DFT results

Formula; Functional; Ru height above the topmost atoms of the clean surface [Å]; off-site displacement of Ru [Å]; Nearest-neighbor Ru–Mo distance [Å]; QTAIM charge of Ru [e]; Largest shift in a host atom's position [Å]
Ru in place of one Mo atom 2.1 Å below the Mo(110) surface; rev-vdW-DF2; -2.15; 0.02; 2.72; -0.70; 0.08